According to r2SCAN+rVV10, Cs2BrClF12 (R-3) (remark: doubtful: it includes the strain energy of another functional's geometry) has a ΔE_mix vs. R-3 CsClF6 and R-3 CsBrF6 of 0.644 meV per atom.